compound, space group, case, method, remark, result
tantalum, P42/mnm, Fe dissolved, PBEsol on r2SCAN geometries, the same calculation in r2SCAN missed its lab check, "equilibrium activation energy for diffusion by the interstitial mechanism, relative to its most stable site 2.79 eV"
gaseous SbCl2(OtBu)⁺, -, "doublet, cation of: (tert-butoxo)dichloroantimony", ωB97X-D3(BJ), the ion is at best metastable, center-to-ligand d_min(Sb–Cl) 2.269 Å; center-to-ligand d_max(Sb–Cl) 2.292 Å; interatomic distance d(Sb-O) 2.109 Å; chlorine–antimony–chlorine angle 98 deg; smallest chlorine–antimony–oxygen angle 90 deg; largest angle subtended at Sb by Cl and O 95 deg
wurtzite aluminum nitride, P63mc, "complex formed by a Ga atom occupying an Al lattice site and a N vacancy defect, charge -2, spin 1/2, about Cs symmetry, nucleus: N with 3 Al at 1.85 to 1.86 Å and 1 Ga at 2.06 Å, 4.3 Å from the atom with the most spin, mean of 2 alike", DD-PBE0 on HSE06 geometries, -, isotropic part of the nitrogen-14 hyperfine tensor 7.13 MHz; dipolar hyperfine coupling T of ¹⁴N (A∥ = A_iso + 2T) 0.84 MHz; ¹⁴N quadrupole coupling constant e²qQ/h 0.72 MHz; net unpaired spin inside the atomic Voronoi polyhedron 0.018 electrons
θ-Al2O3, C2/m, "Si on Al's site next to a vacancy of O, charge 0, at a 3-fold site of O, C1 symmetry, atom: the defect's Si, with 3 O and 1 Al as neighbours", r2SCAN, -, highest local vibrational mode (LVM) frequency with only this atom allowed to move 535 cm-1; Einstein wavenumber along the intermediate principal axis (all other atoms fixed) 510 cm-1; Einstein wavenumber along the softest principal axis (all other atoms fixed) 419 cm-1
otherwise bare Si(001)-(2×1), -, "reaction I* + H* → HI(g) (recombinative desorption) at facing atoms of two dimer rows (Si-I and Si-H), 2.36 nm² cell", HSE06-D3(BJ)//r2SCAN+rVV10, "not checked against measurements; a state with two lone dangling bonds may have a lower, spin-polarized form", energy of reaction to the separated products 2.84 eV
amorphous indium gallium zinc oxide with an atomic ratio of In:Ga:Zn = 2:1:3, -, "O atom (neighbours Zn at 1.92 Å (which has 4 O), Zn at 1.97 Å (4 O), In at 2.19 Å (5 O), In at 2.20 Å (6 O); 2.67 Å from the defect) at an O vacancy holding one H (charge +1; as H on metal; the missing O was bonded to 2 In and 2 Zn; nearest metals Zn at 2.0 Å, In at 2.1 Å, In at 2.4 Å, Zn at 2.5 Å and Zn at 3.5 Å)", r2SCAN, "not checked against measurements; a learned potential made the glass; without the cell's charged background, about 0.2 eV higher per unit of positive charge; with the core hole its sign may differ", "initial-state contribution to the O 1s binding energy shift from the average over O atoms in the defect-free film 0.62 eV; initial-state contribution to the O 1s binding energy shift, referenced to the same atom with no defect present 0.55 eV"
reaction of H2O with Si(OH)2(OSiH3)(CH2CH2CF3) in water to give SiH3(OH) and Si(OH)3(CH2CH2CF3), -, "undissociated molecules at 1 mol/L in pure water, no explicit solvent", LC-ωPBE-D3(BJ)/SMD//B3LYP-D4, checked against only a few measurements, free-energy change ΔG from reactants to products at 25 °C 9.8 kJ mol⁻¹
rutile tin dioxide, P42/mnm, "Mn atom occupying a Sn lattice site, charge -1, spin 2, about C2h symmetry, nucleus: Sn with 6 O at 2.04 to 2.08 Å, 3.69 Å from the atom with the most spin, mean of 4 alike", HSE06, the isotropic part lacks core polarization, smallest-magnitude principal value of the ¹¹⁹Sn hyperfine tensor -23.7 MHz; intermediate-magnitude principal value of the ¹¹⁹Sn hyperfine tensor -24.0 MHz; largest-magnitude ¹¹⁹Sn A-tensor principal component -26.9 MHz
a-In-Zn-O (cation ratio In:Zn = 1:2), -, "O atom (bonded to 2 In and 2 Zn; 2.77 Å from the defect) at interstitial H (charge -1; as a hydroxyl; nearest metals Zn at 2.5 Å, Zn at 2.5 Å, In at 2.7 Å, In at 2.9 Å and Zn at 3.0 Å)", HSE06 on r2SCAN geometries, "such values missed their lab check; a learned potential made the glass; it may ionize in a larger cell; metals trap two of the electrons, and in HSE06 such forms are almost never as stable as charge +1; includes a lasting rearrangement of the glass", electric quadrupole coupling constant C_Q of the O-17 nucleus -2.09 MHz
"SiH4(ads) on (Co,Si)-terminated CoSi(100) with CH2CHCH2(ads) already present at 3.4 nm⁻²", -, 1.17 nm² cell, optB88-vdW//rev-vdW-DF2, "the same calculation in rev-vdW-DF2 missed its lab check on clean surfaces; the layer rearranges into a higher form than its reference, and a lower one may exist; it may split as it lands", "adsorption energy, with more negative values meaning stronger binding -0.70 eV; change in adsorption energy relative to the clean surface (positive = weaker binding) 0.26 eV"
amorphous In-Ga oxide (In:Ga = 2:1), -, "O atom (bonded to 3 In; 3.04 Å from the defect) at an O vacancy holding one H (charge -1; as H on metal; the missing O was bonded to 1 In and 2 Ga; nearest metals In at 1.5 Å, Ga at 2.1 Å, Ga at 2.1 Å, In at 3.2 Å and Ga at 3.4 Å)", HSE06 on r2SCAN geometries, "such values missed their lab check; a learned potential made the glass; the structure isn't a minimum in HSE06; it may ionize in a larger cell; metals trap two of the electrons, and in HSE06 such forms are almost never as stable as charge +1", electric quadrupole coupling constant C_Q of the O-17 nucleus 4.90 MHz
Sb2Te3, -, "recoiling Sb atom, tetradymite structure, bonded to 6 Te, 140-atom cell at 0 K, at r2SCAN+rVV10's lattice, kicked about 3° off [000-1], 49° from pointing at a bonded neighbour, on a line that passes 2.3 Å from the Sb atom 4.0 Å ahead, one trajectory after a recoil of 5.76 eV", HSE06 on r2SCAN geometries, not checked against measurements, maximum potential energy along the trajectory relative to the perfect crystal 4.49 eV
"Ge(001)-(2×1):Cl surface, apart from the reacting sites", -, "reaction SbH3(g) → SbH2* + H* (dissociative adsorption) at the two atoms of one dimer (bare Ge and bare Ge), 2.56 nm² cell", r2SCAN+rVV10, this method missed its lab check on barriers, "forward reaction barrier from the adsorbed state 0.72 eV; ΔE‡ measured from the infinitely separated reactants -0.57 eV; Ea,rev 1.62 eV"
anatase titanium dioxide, -, "complex formed by a N atom occupying an O lattice site and a N atom occupying an O lattice site, charge +1, spin 1/2, about Cs symmetry, nucleus: O with 3 Ti at 1.84 to 1.95 Å, 2.63 Å from the atom with the most spin", PBEsol on HSE06 geometries, this charge is never the stable one, isotropic hyperfine interaction with the oxygen-17 nucleus 0.27 MHz; ¹⁷O anisotropic hfi parameter (A∥ − a)/2 -1.20 MHz; nuclear quadrupole coupling constant of ¹⁷O -0.78 MHz; net unpaired spin inside the atomic Voronoi polyhedron 0.008 electrons
B4 zinc oxide, -, "Sb atom occupying a Zn lattice site, net spin 0 μB at charge +3 and 1 μB at charge +2, in a metastable form at charge +3", HISS, "one charge is never the lowest (negative U); such barriers missed their lab check, and real ones can be far lower", "classical barrier to hole trapping by the defect in charge state +2, from configuration-coordinate curves 0.13 eV"
SiH2CH3 adsorbed on Si-terminated tetragonal MoSi2(112) precovered with 3.6 (Cp) per nm², -, 1.65 nm² cell, RPBE//rev-vdW-DF2, "the same calculation in rev-vdW-DF2 missed its lab check on clean surfaces; the layer rearranges into a higher form than its reference, and a lower one may exist; the search may have missed a lower arrangement of the layer", formation energy w.r.t. CH4(g) + SiH4(g) + H2(g) 1.24 eV